Task: estimate the PBEsol result for a neutral Rh interstitial in BaRhO6I (P312) (27-atom cell).
Answer: theoretical HOMO-LUMO gap 0.222 eV

Q: What does HSE06 give for a hafnium substitutional on lanthanum in TaLaBa2O6 (No. 12) (site fraction 1/4)?
A: The theoretical HOMO-LUMO gap is 0.000 eV.

Task: estimate the MN12-SX result for Po substituting for Te (site 1 of 2) in W2S2SeTe (P3m1) (1 in 8).
Answer: theoretical HOMO-LUMO gap 0.000 eV

Q: What does LDA give for InAgSSe (No. 24)?
A: The theoretical HOMO-LUMO gap is 0.000 eV.

Q: What does HSE06 give for a nitrogen substitutional on oxygen in PuRb2O2Cl4 (No. 12) (25% N substitution)?
A: The theoretical HOMO-LUMO gap is 2.218 eV, the total spin moment ms of the cell is 3 μ_B and the maximum local spin moment is 2.259 μ_B.

Q: What does LDA give for a neutral arsenic-on-aluminum antisite (site 4 of 6) in Al6In2P5As3 (No. 156) (64-atom simulation cell)?
A: The theoretical HOMO-LUMO gap is 0.157 eV.

Q: What does r²SCAN give for an aluminum substitutional on oxygen in Ru2SrO6 (No. 162) (16.7% Al substitution)?
A: The theoretical HOMO-LUMO gap is 0.000 eV.

Task: estimate the DSH result for a neutral Ga-on-Li antisite (site 2 of 2) in Li2InGaTe4 (I-4) (40-atom cell).
Answer: theoretical HOMO-LUMO gap 1.571 eV

Task: estimate the PBEsol result for PtSrBa (No. 216).
Answer: theoretical HOMO-LUMO gap 0.000 eV

Q: What does LDA give for Sn3GeSi2 (No. 119)?
A: The theoretical HOMO-LUMO gap is 0.017 eV.

Q: What does HSE06 give for a neutral Tl-on-Br antisite in TlCdAsBr6 (P312) (27-atom cell)?
A: The theoretical HOMO-LUMO gap is 1.770 eV.

Task: estimate the r2SCAN+D3(BJ) result for Sn2Zn2Ag4S2Te5I (No. 1) (distant pair).
Answer: theoretical HOMO-LUMO gap 0.148 eV